With PET-OMat-S (machine-learned potential), we obtain for Ga4B3N7 (R3m) an elastic constant C44 of 110.3 GPa, a Poisson's ratio (Hill average) of 0.314, a Vickers hardness (empirical estimate) of 13.81 GPa, a longitudinal speed of sound in a polycrystal of 8.006 km/s, a transverse speed of sound in a polycrystal of 4.168 km/s and an elastic Debye temperature of 662.2 K.

With PET-OMat-S (machine-learned potential), we obtain for PtAl₄Ge (P4/mmm, No. 123) an elastic constant C44 of 42.04 GPa, a Poisson's ratio (Hill average) of 0.360, a longitudinal speed of sound in a polycrystal of 4.621 km/s, a transverse speed of sound in a polycrystal of 2.162 km/s and an elastic Debye temperature of 275.4 K.

With MACE-MPA-0 (machine-learned potential), we obtain for Ba2InO3Br (P4/nmm) an elastic constant C44 of 25.37 GPa, a Poisson's ratio (Hill average) of 0.246, a longitudinal speed of sound in a polycrystal of 3.635 km/s, a transverse speed of sound in a polycrystal of 2.110 km/s and an elastic Debye temperature of 251.6 K.

Calculations on Zr₃TaPt₄Pd₈ (I4/mmm, No. 139) with PET-OMat-S (machine-learned potential) yield an elastic constant C44 of 93.70 GPa, a Poisson's ratio (Hill average) of 0.313, a longitudinal speed of sound in a polycrystal of 4.718 km/s, a transverse speed of sound in a polycrystal of 2.461 km/s and an elastic Debye temperature of 323.9 K.

With PET-OMat-S (machine-learned potential), we obtain for LaNiPd₃In (R3m, No. 160) an elastic constant C44 of 21.49 GPa, a Poisson's ratio (Hill average) of 0.372, a longitudinal speed of sound in a polycrystal of 3.982 km/s, a transverse speed of sound in a polycrystal of 1.796 km/s and an elastic Debye temperature of 228.6 K.

Calculations on Ga₆NP₄As (P3m1, No. 156) with GFN1-xTB (tight binding) yield an elastic constant C44 of 29.00 GPa, a Poisson's ratio (Hill average) of 0.285, a Vickers hardness (empirical estimate) of 5.228 GPa, a longitudinal speed of sound in a polycrystal of 5.288 km/s, a transverse speed of sound in a polycrystal of 2.901 km/s and an elastic Debye temperature of 347.7 K.

Calculations on Y2Zn2Cd (P4/mbm) with PET-OMAD-S (machine-learned potential) yield an elastic constant C44 of 42.61 GPa, a Poisson's ratio (Hill average) of 0.308, a longitudinal speed of sound in a polycrystal of 3.999 km/s, a transverse speed of sound in a polycrystal of 2.105 km/s and an elastic Debye temperature of 250.9 K.

Calculations on Ba₅Al₆ (P6̄m2, No. 187) with PET-OMat-S (machine-learned potential) yield an elastic constant C44 of 9.74 GPa, a Poisson's ratio (Hill average) of 0.275, a longitudinal speed of sound in a polycrystal of 3.369 km/s, a transverse speed of sound in a polycrystal of 1.878 km/s and an elastic Debye temperature of 194.7 K.

With DFT (r2SCAN), we obtain for EuPd5 (F-43m) an elastic constant C44 of 48.58 GPa, a largest spin moment on one atom of 6.643 μB, a Poisson's ratio (Hill average) of 0.353, a longitudinal speed of sound in a polycrystal of 4.164 km/s, a transverse speed of sound in a polycrystal of 1.982 km/s and an elastic Debye temperature of 255.1 K.

Calculations on Fe₂GaC (P6₃/mmc, No. 194) with SevenNet-0 (machine-learned potential) (remark: not the ground state) yield an elastic constant C44 of 34.22 GPa, a Poisson's ratio (Hill average) of 0.367, a longitudinal speed of sound in a polycrystal of 5.078 km/s, a transverse speed of sound in a polycrystal of 2.329 km/s and an elastic Debye temperature of 353.0 K.

With PET-OMAD-S (machine-learned potential), we obtain for HfPd₄Al₃ (R3̄m, No. 166) an elastic constant C44 of 44.00 GPa, a Poisson's ratio (Hill average) of 0.369, a longitudinal speed of sound in a polycrystal of 4.782 km/s, a transverse speed of sound in a polycrystal of 2.177 km/s and an elastic Debye temperature of 295.6 K.

Calculations on Zr2Sn (P63/mmc) with SevenNet-0 (machine-learned potential) yield an elastic constant C44 of 15.31 GPa, a Poisson's ratio (Hill average) of 0.415, a longitudinal speed of sound in a polycrystal of 4.207 km/s, a transverse speed of sound in a polycrystal of 1.600 km/s and an elastic Debye temperature of 191.4 K.

Calculations on Mg6SnSSe6 (R3m) with SevenNet-0 (machine-learned potential) yield an elastic constant C44 of 30.78 GPa, a Poisson's ratio (Hill average) of 0.292, a longitudinal speed of sound in a polycrystal of 4.885 km/s, a transverse speed of sound in a polycrystal of 2.647 km/s and an elastic Debye temperature of 316.4 K.

With PET-OMAD-S (machine-learned potential), we obtain for Zr₂TiC₂ (P4/mbm, No. 127) an elastic constant C44 of 104.4 GPa, a Poisson's ratio (Hill average) of 0.245, a longitudinal speed of sound in a polycrystal of 7.157 km/s, a transverse speed of sound in a polycrystal of 4.162 km/s and an elastic Debye temperature of 589.8 K.

With DFT-PBEsol, we obtain for Nb₃Cr₂Mo₄ (P3̄m1, No. 164) (lattice fixed to that of Nb₃W₂Mo₄) an elastic constant C44 of 99.71 GPa, a Poisson's ratio (Hill average) of 0.313, a longitudinal speed of sound in a polycrystal of 5.731 km/s, a transverse speed of sound in a polycrystal of 2.989 km/s and an elastic Debye temperature of 394.9 K.

Calculations on MgZnSiAl₂ (I4mm, No. 107) with PET-OMAD-S (machine-learned potential) yield an elastic constant C44 of 13.99 GPa, a Poisson's ratio (Hill average) of 0.378, a longitudinal speed of sound in a polycrystal of 5.334 km/s, a transverse speed of sound in a polycrystal of 2.362 km/s and an elastic Debye temperature of 304.9 K.

With MACE-MPA-0 (machine-learned potential), we obtain for Ba₂PdF₆ (I4/mmm, No. 139) (remark: doubtful: it relaxed to a cell whose proportions differ from the given one's by over 8%) an elastic constant C44 of 10.93 GPa, a Poisson's ratio (Hill average) of 0.364, a longitudinal speed of sound in a polycrystal of 3.522 km/s, a transverse speed of sound in a polycrystal of 1.627 km/s and an elastic Debye temperature of 212.7 K.

With MACE-MPA-0 (machine-learned potential), we obtain for YSc₂O₃ (P3̄m1, No. 164) an elastic constant C44 of 86.86 GPa, a Poisson's ratio (Hill average) of 0.286, a longitudinal speed of sound in a polycrystal of 7.592 km/s, a transverse speed of sound in a polycrystal of 4.154 km/s and an elastic Debye temperature of 598.3 K.

With MACE-MPA-0 (machine-learned potential), we obtain for Co4Ga3Al (R-3m) an elastic constant C44 of 75.47 GPa, a Poisson's ratio (Hill average) of 0.295, a longitudinal speed of sound in a polycrystal of 5.995 km/s, a transverse speed of sound in a polycrystal of 3.234 km/s and an elastic Debye temperature of 471.3 K.

With MACE-MPA-0 (machine-learned potential), we obtain for Cs₂CuAuCl₆ (I4/mmm, No. 139) an elastic constant C44 of 3.98 GPa, a Poisson's ratio (Hill average) of 0.290, a longitudinal speed of sound in a polycrystal of 2.360 km/s, a transverse speed of sound in a polycrystal of 1.282 km/s and an elastic Debye temperature of 136.3 K.

Calculations on K2MnBr4 (I4/mmm) with hybrid DFT (HSE06) (remark: not the ground state) yield an elastic constant C44 of 5.86 GPa, a largest spin moment on one atom of 4.668 μB, a Poisson's ratio (Hill average) of 0.308, a longitudinal speed of sound in a polycrystal of 3.029 km/s, a transverse speed of sound in a polycrystal of 1.594 km/s and an elastic Debye temperature of 164.2 K.

Calculations on Ba₃Sc₂HfO₉ (P3̄m1, No. 164) with SevenNet-0 (machine-learned potential) yield an elastic constant C44 of 68.54 GPa, a Poisson's ratio (Hill average) of 0.285, a longitudinal speed of sound in a polycrystal of 5.791 km/s, a transverse speed of sound in a polycrystal of 3.178 km/s and an elastic Debye temperature of 428.1 K.

Calculations on KUF₆ (R3̄, No. 148) with SevenNet-0 (machine-learned potential) yield an elastic constant C44 of 2.98 GPa, a Poisson's ratio (Hill average) of 0.392, a longitudinal speed of sound in a polycrystal of 2.041 km/s, a transverse speed of sound in a polycrystal of 0.861 km/s and an elastic Debye temperature of 110.7 K.

With PET-MAD-S 1.6 (machine-learned potential), we obtain for Nb₃Zn₂ (I4/mmm, No. 139) an elastic constant C44 of 17.35 GPa and a Poisson's ratio (Hill average) of 0.389.

With PET-OMat-S (machine-learned potential), we obtain for HgZnS2 (P63mc) an elastic constant C44 of 21.54 GPa, a Poisson's ratio (Hill average) of 0.325, a longitudinal speed of sound in a polycrystal of 3.863 km/s, a transverse speed of sound in a polycrystal of 1.969 km/s and an elastic Debye temperature of 229.6 K.

With SevenNet-0 (machine-learned potential), we obtain for NbCo₂Pt (P4/mmm, No. 123) (lattice fixed to that of VCo₂Pt) an elastic constant C44 of 82.98 GPa, a Poisson's ratio (Hill average) of 0.406, a longitudinal speed of sound in a polycrystal of 6.204 km/s, a transverse speed of sound in a polycrystal of 2.464 km/s and an elastic Debye temperature of 359.7 K.

With PET-OMat-S (machine-learned potential), we obtain for Ga₆AlN₃As₄ (R3m, No. 160) an elastic constant C44 of 38.22 GPa, a Poisson's ratio (Hill average) of 0.286, a Vickers hardness (empirical estimate) of 5.934 GPa, a longitudinal speed of sound in a polycrystal of 5.061 km/s, a transverse speed of sound in a polycrystal of 2.769 km/s and an elastic Debye temperature of 349.4 K.

Calculations on Sc₂ZrCo₃ (P4/mmm, No. 123) with MACE-MPA-0 (machine-learned potential) yield an elastic constant C44 of 46.28 GPa, a Poisson's ratio (Hill average) of 0.300, a longitudinal speed of sound in a polycrystal of 5.536 km/s, a transverse speed of sound in a polycrystal of 2.957 km/s and an elastic Debye temperature of 393.1 K.

Calculations on Pb3Si3N8 (P-6) with GAM yield an elastic constant C44 of 46.33 GPa, a Poisson's ratio (Hill average) of 0.267, a longitudinal speed of sound in a polycrystal of 4.922 km/s, a transverse speed of sound in a polycrystal of 2.777 km/s and an elastic Debye temperature of 378.0 K.

With PET-OMat-S (machine-learned potential), we obtain for Fe6GaCd (P4/mmm) (remark: doubtful: the cell is unstable against strain in DFT) an elastic constant C44 of 96.89 GPa and a Poisson's ratio (Hill average) of 0.322.

With MACE-MPA-0 (machine-learned potential), we obtain for In3Al2BP6 (P3m1) an elastic constant C44 of 27.17 GPa, a Poisson's ratio (Hill average) of 0.341, a Vickers hardness (empirical estimate) of 4.244 GPa, a longitudinal speed of sound in a polycrystal of 5.600 km/s, a transverse speed of sound in a polycrystal of 2.750 km/s and an elastic Debye temperature of 327.4 K.

Calculations on Ni₂AuIn₄ (R3̄m, No. 166) with SevenNet-0 (machine-learned potential) yield an elastic constant C44 of 24.76 GPa, a Poisson's ratio (Hill average) of 0.385, a longitudinal speed of sound in a polycrystal of 3.438 km/s, a transverse speed of sound in a polycrystal of 1.489 km/s and an elastic Debye temperature of 184.4 K.